When vacancy-compensated Lu-doped Pca2₁ ZrO2, Lu on 6.25% of cation sites and vacancies on 1.56% of O sites (coherent with the (111) plane of the polar phase at +2% biaxial strain, in its own most stable orientation, one SQS supercell (Zr30Lu2O63)) is calculated with r2SCAN+rVV10 (remark: not checked against measurements), the total energy difference with respect to the Pca2_1 ferroelectric film is 0.0 meV per formula unit. When tetragonal HfO2 (P42/nmc) whose O sites are 3.12% vacant, uncompensated (Hf32O62 supercell in its lowest-energy orientation, clamped to the 0% biaxially strained (111) plane of the polar phase) is calculated with PBEsol (remark: the same calculation in r2SCAN+rVV10 missed its lab check), the total energy difference with respect to the Pca2_1 ferroelectric film is 68.3 meV per formula unit. When monoclinic (P21/c) HfO2 with La on 6.25% of the cation sites and Ta on 6.25% of the cation sites (clamped to the polar phase's (001) plane at -2% biaxial strain, in its own lowest orientation, one quasi-random Hf28La2Ta2O64 cell) is calculated with PBEsol (remark: not checked against measurements), the total energy difference with respect to the Pca2_1 ferroelectric film is -28.9 meV per formula unit. When Ba-doped m-Hf0.5Zr0.5O2 (P21/c), 6.25 cat% Ba, with 3.12% compensating O vacancies (coherent with the (111) plane of the polar phase at 0% biaxial strain, in its own most stable orientation, one SQS supercell (Hf15Zr15Ba2O62)) is calculated with HSE06 on r2SCAN+rVV10 geometries (remark: not checked against measurements), the total energy difference with respect to the Pca2_1 ferroelectric film is 34.8 meV per formula unit. When Gd-doped m-HfO2 (P21/c), 12.5 cat% Gd, with 3.12% compensating O vacancies (coherent with the (111) plane of the polar phase at +2% biaxial strain, in its own most stable orientation, one SQS supercell (Hf28Gd4O62)) is calculated with LDA (remark: not checked against measurements), the total energy difference with respect to the Pca2_1 ferroelectric film is 11.8 meV per formula unit. When monoclinic (P21/c) ZrO2 (clamped to the polar phase's (101) plane at +1% biaxial strain, in its own lowest orientation) is calculated with r2SCAN+rVV10 (remark: not checked against measurements), the total energy difference with respect to the Pca2_1 ferroelectric film is 76.6 meV per formula unit. We ran r2SCAN+rVV10 on Sc-doped antipolar orthorhombic Pbca HfO2 with 6.25% Sc on the cation sites and 1.56% charge-compensating O vacancies on the O sites (coherent with the (001) plane of the polar phase at -2% biaxial strain, in its own most stable orientation, one SQS supercell (Hf30Sc2O63)) (remark: not checked against measurements) and found that its total energy difference with respect to the Pca2_1 ferroelectric film is -47.9 meV per formula unit. When Ce-doped antipolar orthorhombic Pbca ZrO2 with 6.25% of the cation sites occupied by Ce (coherent with the (001) plane of the polar phase at +3% biaxial strain, in its own most stable orientation, one SQS supercell (Zr30Ce2O64)) is calculated with HSE06 on r2SCAN+rVV10 geometries (remark: not checked against measurements), the total energy difference with respect to the Pca2_1 ferroelectric film is -1.1 meV per formula unit. When Ba-doped antipolar orthorhombic Pbca Hf0.5Zr0.5O2 with 3.12% Ba on the cation sites and 1.56% charge-compensating O vacancies on the O sites (coherent with the (001) plane of the polar phase at 0% biaxial strain, in its own most stable orientation, one SQS supercell (Zr16Hf15BaO63)) is calculated with r2SCAN+rVV10 (remark: not checked against measurements), the total energy difference with respect to the Pca2_1 ferroelectric film is -16.1 meV per formula unit. When antipolar orthorhombic (Pbca) ZrO2 with Nd on 6.25% of the cation sites and compensating vacancies on 1.56% of the O sites (clamped to the polar phase's (001) plane at 0% biaxial strain, in its own lowest orientation, one quasi-random Zr30Nd2O63 cell) is calculated with HSE06 on r2SCAN+rVV10 geometries (remark: not checked against measurements), the total energy difference with respect to the Pca2_1 ferroelectric film is 0.6 meV per formula unit. We ran r2SCAN+rVV10 on Al-doped antipolar orthorhombic Pbca HfO2 with 12.5% Al on the cation sites and 3.12% charge-compensating O vacancies on the O sites (coherent with the (001) plane of the polar phase at +2% biaxial strain, in its own most stable orientation, one SQS supercell (Hf28Al4O62)) (remark: not checked against measurements; a more distorted form of the stress-free polar phase is lower) and found that its total energy difference with respect to the Pca2_1 ferroelectric film is 21.2 meV per formula unit. We ran r2SCAN on vacancy-compensated Sc-doped Pca2₁ Hf0.5Zr0.5O2, Sc on 12.5% of cation sites and vacancies on 3.12% of O sites (coherent with the (111) plane of the polar phase at -2% biaxial strain, in its own most stable orientation, one SQS supercell (Hf14Zr14Sc4O62)) (remark: not checked against measurements; the polar phase is strongly distorted; the best-oriented polar phase is strongly distorted) and found that its total energy difference with respect to the Pca2_1 ferroelectric film is -0.3 meV per formula unit. We ran PBEsol on P42/nmc-phase Hf0.5Zr0.5O2 whose cation sites are 3.12% Sr and whose O sites are 1.56% vacant, the vacancies compensating the dopant (coherent with the (001) plane of the polar phase at -3% biaxial strain, in its own most stable orientation, one SQS supercell (Zr16Hf15SrO63)) (remark: the same calculation in r2SCAN+rVV10 missed its lab check) and found that its total energy difference with respect to the Pca2_1 ferroelectric film is 10.4 meV per formula unit. When cation-codoped polar orthorhombic ZrO2 containing La (6.25% of cation sites) and Nb (6.25% of cation sites) (coherent with the (001) plane of the polar phase at +2% biaxial strain, in its own most stable orientation, one SQS supercell (Zr28La2Nb2O64)) is calculated with HSE06 on r2SCAN+rVV10 geometries (remark: not checked against measurements), the total energy difference with respect to the Pca2_1 ferroelectric film is -10.6 meV per formula unit. When vacancy-compensated Ca-doped Pca2₁ HfO2, Ca on 6.25% of cation sites and vacancies on 3.12% of O sites (coherent with the (001) plane of the polar phase at -2% biaxial strain, in its own most stable orientation, one SQS supercell (Hf30Ca2O62)) is calculated with r2SCAN (remark: not checked against measurements), the total energy difference with respect to the Pca2_1 ferroelectric film is -24.4 meV per formula unit. We ran r2SCAN+rVV10 on Sn-substituted Hf0.5Zr0.5O2 (monoclinic, P21/c) with a Sn cation fraction of 6.25% (coherent with the (001) plane of the polar phase at +2% biaxial strain, in its own most stable orientation, one SQS supercell (Hf15Zr15Sn2O64)) (remark: not checked against measurements) and found that its total energy difference with respect to the Pca2_1 ferroelectric film is -64.1 meV per formula unit. We ran PBEsol on Sc-doped antipolar orthorhombic Pbca HfO2 with 12.5% Sc on the cation sites and 3.12% charge-compensating O vacancies on the O sites (coherent with the (111) plane of the polar phase at +2% biaxial strain, in its own most stable orientation, one SQS supercell (Hf28Sc4O62)) (remark: not checked against measurements) and found that its total energy difference with respect to the Pca2_1 ferroelectric film is -2.1 meV per formula unit. We ran PBEsol on non-polar orthorhombic HfO2 (space group Pbcn) doped with 6.25 cat.% Ba and charge-balanced by oxygen vacancies on 3.12% of oxygen sites (coherent with the (111) plane of the polar phase at +2% biaxial strain, in its own most stable orientation, one SQS supercell (Hf30Ba2O62)) (remark: not checked against measurements) and found that its total energy difference with respect to the Pca2_1 ferroelectric film is 48.4 meV per formula unit. We ran PBEsol on P42/nmc-phase HfO2 whose cation sites are 6.25% Y and whose O sites are 1.56% vacant, the vacancies compensating the dopant (coherent with the (111) plane of the polar phase at +3% biaxial strain, in its own most stable orientation, one SQS supercell (Hf30Y2O63)) (remark: the same calculation in r2SCAN+rVV10 missed its lab check; the tetragonal cell is distorted, and is tetragonal only on average) and found that its total energy difference with respect to the Pca2_1 ferroelectric film is -8.8 meV per formula unit. When Lu-doped antipolar orthorhombic Pbca HfO2 with 6.25% Lu on the cation sites and 1.56% charge-compensating O vacancies on the O sites (coherent with the (111) plane of the polar phase at +2% biaxial strain, in its own most stable orientation, one SQS supercell (Hf30Lu2O63)) is calculated with r2SCAN+rVV10 (remark: not checked against measurements), the total energy difference with respect to the Pca2_1 ferroelectric film is -10.6 meV per formula unit. When Mg-doped antipolar orthorhombic Pbca Hf0.5Zr0.5O2 with 6.25% Mg on the cation sites and 3.12% charge-compensating O vacancies on the O sites (coherent with the (111) plane of the polar phase at 0% biaxial strain, in its own most stable orientation, one SQS supercell (Hf15Zr15Mg2O62)) is calculated with r2SCAN+rVV10 (remark: not checked against measurements), the total energy difference with respect to the Pca2_1 ferroelectric film is -12.9 meV per formula unit. We ran r2SCAN on polar orthorhombic (Pca21) Hf0.5Zr0.5O2 with La on 12.5% of the cation sites and compensating vacancies on 3.12% of the O sites (clamped to the polar phase's (111) plane at 0% biaxial strain, in its own lowest orientation, one quasi-random Hf14Zr14La4O62 cell) (remark: not checked against measurements) and found that its total energy difference with respect to the Pca2_1 ferroelectric film is 0.0 meV per formula unit. We ran r2SCAN on ferroelectric Pca21-phase Hf0.5Zr0.5O2 with uncompensated V_O (1.56% of O sites) (coherent with the (001) plane of the polar phase at 0% biaxial strain, in its own most stable orientation, one SQS supercell (Hf16Zr16O63)) (remark: not checked against measurements) and found that its total energy difference with respect to the Pca2_1 ferroelectric film is 0.0 meV per formula unit. We ran HSE06 on r2SCAN+rVV10 geometries on vacancy-compensated Gd-doped Pca2₁ ZrO2, Gd on 12.5% of cation sites and vacancies on 3.12% of O sites (coherent with the (111) plane of the polar phase at +2% biaxial strain, in its own most stable orientation, one SQS supercell (Zr28Gd4O62)) (remark: not checked against measurements; the polar phase is strongly distorted; a more distorted form of the stress-free polar phase is lower; the best-oriented polar phase is strongly distorted) and found that its total energy difference with respect to the Pca2_1 ferroelectric film is 0.0 meV per formula unit.